Simulation summary

According to r2SCAN + Landauer transport, Al replacing Si at the (011) twin boundary of C54-type TiSi2 (0.88 solute atoms per nm², axes named a < b < c) (remark: this method missed its lab check on pure metals' clean boundaries; the solute hardly binds there; the solute's site lies off the boundary plane; may not be converged) has a ΔRA relative to the clean boundary of 0.015 fΩ m², an area-specific resistance of 0.842 fΩ m², a mean probability of electron backscattering at the interface of 34.0 % and a ballistic Landauer conductance per unit area of 0.4038 ×10¹⁵ S/m².
According to r2SCAN + Landauer transport, the Mn-doped Σ13 (431)[-111] symmetric tilt GB in fcc Cu (substitutional solute on the Cu site, 1.02 atoms nm⁻²) (remark: this method missed its lab check on pure metals' clean boundaries; the functionals differ widely on the added resistance; what a magnetic solute adds depends strongly on the functional; may not be converged) has a ΔRA relative to the clean boundary of 0.013 fΩ m², an area-specific resistance of 0.155 fΩ m², a mean probability of electron backscattering at the interface of 15.2 % and a ballistic Landauer conductance per unit area of 0.9809 ×10¹⁵ S/m².
According to PBEsol + Landauer transport, Sc at the Σ11 (113)[1-10] symmetric tilt grain boundary in fcc Ir (substituting for Ir, 8.16 solute atoms per nm²) (remark: the same calculation in r2SCAN missed its lab check on pure metals' clean boundaries; may not be converged) has a ΔRA relative to the clean boundary of 0.95 fΩ m², an area-specific resistance of 1.23 fΩ m², a mean probability of electron backscattering at the interface of 71.6 % and a ballistic Landauer conductance per unit area of 0.5822 ×10¹⁵ S/m².
According to r2SCAN + Landauer transport, Mn substituting for Al at the Σ3 (112)[1-10] symmetric tilt grain boundary in CsCl-type NiAl (4.98 solute atoms per nm²) (remark: this method missed its lab check on pure metals' clean boundaries; what a magnetic solute adds depends strongly on the functional; may not be converged) has a ΔRA relative to the clean boundary of 0.155 fΩ m², an area-specific resistance of 0.445 fΩ m², a mean probability of electron backscattering at the interface of 31.8 % and a ballistic Landauer conductance per unit area of 0.7138 ×10¹⁵ S/m².